Within r²SCAN+rVV10, Pd3InSn2 (P4mm) is found to have a volume of 19 Å³ per atom. Within DFT (r2SCAN), TiAgCu2 (Pmm2) is found to have a volume of 14 Å³ per atom.